First-principles data

According to r2SCAN+rVV10//rev-vdW-DF2, CH$_3$C(O)CHC(CH$_2$)O* + O* → CH$_2$C(O)CHC(CH$_2$)O* + OH* on Mo(111) (remark: not checked against measurements) has a reaction energy relative to isolated adsorbed species, without coadsorbate interactions of 0.19 eV.

According to r2SCAN meta-GGA, an O atom (bonded to 1 In, 1 Ga and 1 Zn; 3.21 Å from the defect) at an O vacancy holding two H (charge 0; as two H on metals; the missing O was bonded to 2 In and 1 Zn; nearest metals In at 2.1 Å, In at 2.5 Å, Zn at 2.5 Å, Zn at 2.6 Å and Zn at 3.7 Å) in a-InGaZnO$_4$ (low density, 4.75 g/cc) (remark: such values missed their lab check; a learned potential made the glass) has a ¹⁷O C_Q of 5.64 MHz and a quadrupolar asymmetry parameter η$_Q$ of 0.23.

At the one-shot HSE06 on r2SCAN+rVV10 orbitals and geometries level, a polar o-phase (Pca21) HfO$_2$ (101) film with 8 layers of metal ions and vacuum on both sides (polar axis along c, under +1.5% biaxial strain, clean surfaces) (remark: not checked against measurements; it may have no barrier to the lower form; only metastable; the k-mesh can miss a band edge) shows an electron affinity of the P+ face measured from the bulk E$_C$ of 0.34 eV and an electron affinity E$_{vac}$ − E$_C$ (bulk E$_C$, surface with negative bound polarization charge) of 2.45 eV.

At the r2SCAN+rVV10 level, the bare nickel (100) facet (0.96 nm² surface cell) shows an electron work function of 5.05 eV.